crystal & symmetry & case & functional & remark & result \\
\hline
ligand-transfer intermediate in the gas-phase reaction InCl$_{3}$ + AlI$_{3}$ → InCl$_{2}$I + AlClI$_{2}$ & - & total spin 0, having both the existing and the new bonds & ωB97X-D3(BJ) & - & d(In–Cl) for the bond broken by the reaction 2.52 Å; Mayer bond order of the In–Cl bond broken in the reaction 0.47; d(Al–I) for the bond broken by the reaction 2.63 Å; Mayer bond order of the Al–I bond broken in the reaction 0.71; In-I bond distance (bond that forms during the reaction) 2.72 Å; Mayer bond order of the In–I bond formed in the reaction 0.67 \\
gas-phase reaction In(OtBu)3 + H2O → In(OH)(OtBu)2 + tBuOH & - & - & PBE0-D3(BJ) & - & size of the imaginary frequency along the reaction coordinate at the transition state 917 1/cm; d(O-H) of the breaking bond in the transition state 1.205 Å; d(In-O) of the breaking bond in the transition state 2.139 Å; d(O-H) of the forming bond in the transition state 1.229 Å; d(In-O) of the forming bond in the transition state 2.171 Å \\
C$_{2}$H$_{4}$* → 2 CH$_{2}$* on the Si-terminated (112) surface of tetragonal WSi$_{2}$ & - & - & rev-vdW-DF2 & this method missed its lab check & intrinsic activation energy of the surface step, from the adsorbed reactant 1.71 eV; E$_{a}$,app (from the gas-phase reactant) 0.31 eV \\
amorphous In-Ga-Zn oxide (In:Ga:Zn = 1:4:1) & - & O atom (neighbours Ga at 1.89 Å (which has 4 O), Ga at 1.98 Å (4 O), Ga at 1.98 Å (4 O), In at 2.57 Å (5 O); 2.51 Å from the defect) at an O vacancy (charge +2; the missing O was bonded to 2 In and 1 Ga; nearest metals Ga at 2.2 Å, In at 2.5 Å, In at 2.6 Å, Ga at 3.1 Å and In at 3.4 Å) & HSE06 on r2SCAN geometries & such values missed their lab check; a learned potential made the glass & ¹⁷O NMR quadrupolar coupling parameter C_Q 3.63 MHz; electric-field-gradient (EFG) asymmetry η 0.50 \\
wurtzite AlN with Ga on 12.5% of the cation sites and Lu on 12.5% of the cation sites & - & stress-free, one quasi-random Al36Ga6Lu6N48 cell & HSE06 & this method missed its lab check & calculated E$_{gap}$ (counting any defect levels) 4.68 eV \\
Si(111) with one H on each top Si atom & - & etch step (*Si)GeCl3 + H(g) → *Si• + GeHCl3(g) (H• breaking the last Ge-Si back bond, from the Ge side), surface area of 1.15 nm² per cell & RPBE//r2SCAN+rVV10 & not checked against measurements; its electronic state is in doubt & energy of reaction from the isolated reactants to the adsorbed products, without desorption -1.00 eV; desorption energy of the volatile product -0.22 eV \\
tetragonal MoSi$_{2}$ (molybdenum disilicide) & I4/mmm & molybdenum-on-silicon antisite defect & RPBE + defect scattering theory & not checked against measurements; only the initial slope, as a whole at.% may add far less; may not be converged with the cell's size; it's magnetic in only some functionals & average residual resistivity per at.% over crystal directions, dilute limit 40.9 μΩ cm per at.% \\
rutile-type TiO$_{2}$ with 4 Mg and 8 Ta substituted on the Ti sublattice per 12-formula-unit cell & - & most favorable arrangement found, cell and ions relaxed, space group P42/mnm, axes referred to ideal rutile, a ≤ b & r2SCAN+rVV10 & not checked against measurements & a-axis length 4.709 Å; unit-cell edge length b 4.709 Å; lattice constant c 3.058 Å; volume per f.u. 33.91 Å³ \\
gaseous SnF4(NMe3) & - & - & PBE0-D3(BJ) & - & electric dipole moment 7.35 D; HOMO level -9.33 eV; calculated energy difference between the LUMO and the HOMO 7.48 eV; zero point energy 348.0 kJ mol⁻¹; S°(298 K) 443 J/(mol K); wavenumber of the strongest IR-active mode in the harmonic approximation 626 1/cm \\
OH-terminated anatase TiO$_{2}$(001) (4.7 terminal OH nm⁻²) & - & surface Ti atom (bonded to 4 O, and to O of the adsorbate; 1.5 Å below the adsorbate-free surface's top heavy atom) beside the adsorbed product of the step OH* + CF3COOH → O2CCF3* + H2O, surface coverage 0.78 nm⁻² & r2SCAN ΔSCF on r2SCAN+rVV10 geometries & its lab check passed, but had no case like this; the real surface's full reconstruction is left out; the product may have lower forms; less sure for a transition metal in a compound & ΔE$_{B}$(Ti 2p3/2) relative to the substrate line -0.07 eV; initial-state term of ΔE$_{B}$(Ti 2p3/2) relative to the substrate line -0.27 eV; Ti 2p3/2 final-state shift vs. the substrate line 0.20 eV \\
Hf$_{0.5}$Zr$_{0.5}$O$_{2}$:Te (Pca2₁, Te on 6.25% of cation sites) & - & stress-free, single Hf$_{15}$Zr$_{15}$Te$_{2}$O$_{64}$ special quasirandom structure, collective polarization reversal through the Pbcm intermediate with oxygen crossing the cation planes & r²SCAN & not checked against measurements & switching barrier E$_{b}$ 168.2 meV per formula unit; reaction energy of polarization switching, E$_{final}$ − E$_{initial}$, without dopant rearrangement 0.7 meV per formula unit; half of the polarisation reversal 2P_s along the c-axis 71.8 μC/cm² \\
wurtzite CdS & P63mc & interstitial Mo & r2SCAN+rVV10 & this charge state isn't settled & molybdenum Bader net charge at a total defect charge of +2 1.14 e \\
the gas-phase dissociative ionization e⁻ + AsO2(OH) → AsO2⁺ + OH + 2 e⁻ & - & - & CCSD(T)//ωB97X-D3(BJ) & not checked against measurements & thermochemical onset at 0 K 13.94 eV \\
a-In$_{2}$O$_{3}$ with interstitial Cl & - & where at net charge -1 it sits as a chloride ion forming 2.58 Å, 2.60 Å and 2.96 Å Cl–In bonds, electron chemical potential at the CBM, referred to (1/2)Cl$_{2}$ & HISS & a learned potential made the glass; not checked against measurements; one site in one model & E$_{form}$, charge state -1 -0.61 eV \\
hexagonal Al5 W1 & P6$_{3}$22 & interstitial oxygen atom & PBEsol + defect scattering theory & not checked against measurements; only the initial slope, as a whole at.% may add far less & average residual resistivity per at.% over crystal directions, dilute limit 8.92 μΩ cm per at.% \\
amorphous In-Ga-Zn oxide (In:Ga:Zn = 4:1:1) & - & Zn atom (bonded to 5 O; 3.91 Å from the defect) at interstitial H (charge +1; as a hydroxyl; nearest metals In at 2.7 Å, Ga at 2.7 Å, In at 2.7 Å, In at 2.8 Å and In at 2.9 Å) & HSE06 on r2SCAN geometries & such values missed their lab check; a learned potential made the glass & QCC C_Q for Zn-67 26.7 MHz \\